LAK on r2SCAN geometries gives an In atom (bonded to 6 O; 2.80 Å from the defect) at interstitial H (charge +1; as a hydroxyl; nearest metals In at 2.4 Å, In at 2.5 Å, In at 2.6 Å, In at 2.8 Å and In at 3.3 Å) in non-crystalline In-Zn oxide of metal composition In:Zn = 5:1 (remark: such values missed their lab check, which had only other elements; a learned potential made the glass) a nuclear quadrupole interaction constant C_Q(¹¹⁵In) of 243 MHz.

r2SCAN gives an In atom (bonded to 5 O; 2.73 Å from the defect) at an O vacancy holding two H (charge +2; as one H on metal and a hydroxyl; the missing O was bonded to 3 In and 1 Zn; nearest metals Zn at 1.9 Å, In at 2.2 Å, In at 2.2 Å, In at 2.7 Å and Zn at 3.3 Å) in non-crystalline In-Zn oxide of metal composition In:Zn = 1:1 (remark: such values missed their lab check, which had only other elements; a learned potential made the glass; the structure isn't a minimum in HSE06) a nuclear quadrupole interaction constant C_Q(¹¹⁵In) of -260 MHz and an asymmetry parameter of the nuclear quadrupole interaction of 0.48.

r2SCAN with semicore states gives an In atom (bonded to 6 O at 2.13 to 2.33 Å) in amorphous InGaZnO4 (cooled at 3 K/ps) (defect-free, quenched sample 8) (remark: such values missed their lab check, which had only other elements; a learned potential made the glass) a nuclear quadrupole interaction constant C_Q(¹¹⁵In) of -155 MHz.

r2SCAN gives an In atom (bonded to 5 O; 3.75 Å from the defect) at an O vacancy (charge +2; the missing O was bonded to 1 In and 4 Zn; nearest metals Zn at 2.0 Å, Zn at 2.0 Å, In at 2.3 Å, Zn at 2.8 Å and Zn at 2.9 Å) in non-crystalline In-Zn oxide of metal composition In:Zn = 1:3 (remark: such values missed their lab check, which had only other elements; a learned potential made the glass) a nuclear quadrupole interaction constant C_Q(¹¹⁵In) of -175 MHz and an asymmetry parameter of the nuclear quadrupole interaction of 0.71.

HSE06 on r2SCAN geometries gives an In atom (bonded to 4 O and 1 H; to 5 O without the defect; 2.06 Å from the defect) at interstitial H (charge -1; as H on metal; nearest metals Zn at 1.6 Å, In at 2.1 Å, Ga at 2.4 Å, Ga at 3.1 Å and Ga at 3.2 Å) in amorphous In-Ga-Zn-O (In:Ga:Zn = 1:3:2) (remark: such values missed their lab check, which had only other elements; a learned potential made the glass; usually not the lowest form at this charge; includes a lasting rearrangement of the glass) a nuclear quadrupole interaction constant C_Q(¹¹⁵In) of -220 MHz.

LAK on r2SCAN geometries predicts that an In atom (with a share of the trapped electrons; neighbours O at 2.12, 2.12, 2.14 and 2.20 Å; nearest metal In at 3.04 Å; 2.75 Å from the defect) at interstitial H (charge -1; as a hydroxyl; nearest metals In at 2.6 Å, In at 2.7 Å, In at 2.8 Å, In at 2.9 Å and In at 2.9 Å) in In2O3 with an amorphous structure (remark: such values missed their lab check, which had only other elements; a learned potential made the glass; it may ionize in a larger cell; metals trap two of the electrons, and in HSE06 such forms are almost never as stable as charge +1; includes a lasting rearrangement of the glass; the sign means little, as η is near 1) has a nuclear quadrupole interaction constant C_Q(¹¹⁵In) of -110 MHz and an asymmetry parameter of the nuclear quadrupole interaction of 0.77.

LAK on r2SCAN geometries predicts that an In atom (bonded to 5 O; 3.77 Å from the defect) at an O vacancy holding one H (charge +1; as H on metal; the missing O was bonded to 1 In and 3 Ga; nearest metals Ga at 2.0 Å, In at 2.3 Å, Ga at 2.4 Å, Ga at 2.9 Å and In at 3.6 Å) in non-crystalline In-Ga oxide of metal composition In:Ga = 1:5 (remark: such values missed their lab check, which had only other elements; a learned potential made the glass) has a nuclear quadrupole interaction constant C_Q(¹¹⁵In) of 290 MHz.

r2SCAN gives an In atom (bonded to 6 O at 2.15 to 2.31 Å) in amorphous In-Ga-Zn-O (In:Ga:Zn = 4:1:1) (defect-free, quenched sample 1) (remark: such values missed their lab check, which had only other elements; a learned potential made the glass) a nuclear quadrupole interaction constant C_Q(¹¹⁵In) of -164 MHz and an asymmetry parameter of the nuclear quadrupole interaction of 0.72.

LAK on r2SCAN geometries predicts that an In atom (bonded to 5 O at 2.06 to 2.27 Å) in amorphous In-Ga-Zn oxide (In:Ga:Zn = 1:1:2) (defect-free, quenched sample 2) (remark: such values missed their lab check, which had only other elements; a learned potential made the glass) has a nuclear quadrupole interaction constant C_Q(¹¹⁵In) of -148 MHz.

r2SCAN predicts that an In atom (bonded to 5 O and 1 H; to 6 O without the defect; 1.93 Å from the defect) at an O vacancy holding two H (charge 0; as two H on metals; the missing O was bonded to 2 In, 1 Ga and 1 Zn; nearest metals Ga at 2.2 Å, Zn at 2.2 Å, In at 2.2 Å, In at 2.3 Å and In at 3.6 Å) in amorphous In-Ga-Zn oxide (In:Ga:Zn = 10:1:1) (remark: such values missed their lab check, which had only other elements; a learned potential made the glass) has a nuclear quadrupole interaction constant C_Q(¹¹⁵In) of -137 MHz and an asymmetry parameter of the nuclear quadrupole interaction of 0.70.

HSE06 on r2SCAN geometries predicts that an In atom (bonded to 5 O; 3.32 Å from the defect) at interstitial H (charge -1; as H on metal; nearest metals Ga at 1.6 Å, In at 2.5 Å, Zn at 3.3 Å, Zn at 3.3 Å and In at 3.3 Å) in amorphous In-Ga-Zn-O (In:Ga:Zn = 2:2:1) (remark: such values missed their lab check, which had only other elements; a learned potential made the glass; usually not the lowest form at this charge) has a nuclear quadrupole interaction constant C_Q(¹¹⁵In) of 104 MHz.

r2SCAN gives an In atom (bonded to 6 O at 2.11 to 2.23 Å) in amorphous In-Ga-Zn oxide (In:Ga:Zn = 3:1:1) (defect-free, quenched sample 4) (remark: such values missed their lab check, which had only other elements; a learned potential made the glass) a nuclear quadrupole interaction constant C_Q(¹¹⁵In) of 170 MHz and an asymmetry parameter of the nuclear quadrupole interaction of 0.80.